Simulation summary

| compound | space group | system | method | result |
|---|---|---|---|---|
| Y4As3Te | P63/mmc, no. 194 | - | r2SCAN+rVV10 | mean Bader charge (Y) 1.77 e; mean Bader charge (As) -1.90 e; mean Bader charge (Te) -1.39 e |
| Mg4Pt15Al | P4/mmm, no. 123 | - | r²SCAN | field gradient Vzz (Al) -0.24 ×10²¹ V/m²; field gradient's asymmetry (Al) 0.00; quadrupole coupling size (Al) 0.848 MHz; highest NQR line (Al) 0.254 MHz |
| Ag3RuO4 | P4122, no. 91 | - | r2SCAN shifted to the HSE06 gap | calculated onset above band gap 0.10 eV; onset of direct absorption at 10 per μm 1.78 eV; direct absorption at 589 nm 20 per μm; efficiency of an ideal solar cell 0.5 μm thick by direct absorption 28.4 % |
| EuSc2O4 | Fd-3m, no. 227 | - | r²SCAN | nearest neighbours (Sc–O) 2.14 Å; nearest neighbours (Eu–O) 2.30 Å |
| VCrB2 | Amm2 | - | r²SCAN | quadrupole coupling size (Cr) 7.12 MHz; highest NQR line (Cr) 3.56 MHz |
| LaMgZn10 | Pmmm, no. 47 | - | r²SCAN | quadrupole coupling size (Mg) 5.80 MHz; highest NQR line (Mg) 1.72 MHz |
| RuRh2Pt3 | P21/m, no. 11 | Mössbauer signal from 99Ru nuclei | r²SCAN | isomer shift against Ru metal (Ru) -0.26 mm/s; quadrupole coupling (Ru) 0.16 mm/s; field gradient Vzz (Ru) 2.06 ×10²¹ V/m²; field gradient's asymmetry (Ru) 0.41 |
| Ti2Bi | Cmcm | - | r²SCAN | nearest neighbours (Ti–Bi) 2.90 Å; nearest neighbours (Ti–Ti) 2.92 Å |